Calculated properties

short-circuited CoSi$_2$(001)/Hf$_{0.5}$Zr$_{0.5}$O$_2$(001)/CoSi$_2$(001) capacitor with a ferroelectric Pca2_1 film and Si-terminated electrodes, ordered alloy slab spanning 12 cation planes, fluorite-phase CoSi$_2$ constrained to the film's in-plane lattice, one domain, abrupt interfaces, polarization defined against cubic fluorite; PBEsol with a finer k-mesh on r2SCAN+rVV10 geometries (remark: the same calculation in r2SCAN+rVV10 missed its lab check; the electrode is strained by up to 5.1%; includes any change in the interface's bonding); change in electron Schottky barrier height on polarization reversal (P away from minus toward the electrode): -0.04 eV
a shorted capacitor of tetragonal (P4mm) PbTiO3 (001) between Rh(001) electrodes, 16 cation planes thick, ending in TiO2 below and PbO above, fcc Rh strained to fit the film, abrupt single-domain model, at the top electrode; r2SCAN+rVV10 (remark: this method missed its lab check; carriers spilled into the film in r2SCAN+rVV10, so barriers and fields reflect a pinned band edge, not the interface; includes any change in the interface's bonding); change in electron Schottky barrier height on polarization reversal (P away from minus toward the electrode): 0.03 eV; effective electrode screening length (λ$_{eff}$): 0.002 Å